First-principles data

Calculations on the indium cobalt nickel antimonide In2CoNiSb2 (#160) with PBEsol yield a formation energy from the elements of -0.13 eV per atom.

With SevenNet-l3i5 (machine-learned potential), we obtain for the (100) surface of SrIr2In2 (I4/mmm) (4.5 Å film) a surface formation energy of 0.75 J m⁻².